We ran LAK on r2SCAN geometries on a metal with a share of the trapped electrons at interstitial H (charge -1; with two electrons trapped on metals) in a-InGaZnO4 (remark: such values missed their lab check; a learned potential made the glass; some sites may ionize in a larger cell; some sites include a lasting rearrangement of the glass; most sites are probably less stable than at charge +1) and found that its absolute ⁷¹Ga C_Q (mean of 18 sites where that metal is Ga) is 20.8 MHz, its smallest magnitude of the ⁷¹Ga quadrupole coupling constant C_Q over 18 sites where the metal is Ga is 8.0 MHz, its max abs(C_Q) of ⁷¹Ga for 18 sites with Ga as that atom is 36.5 MHz and its 1σ dispersion of the absolute quadrupole coupling constant C_Q of gallium-71 over 18 sites occupied by gallium is 6.7 MHz.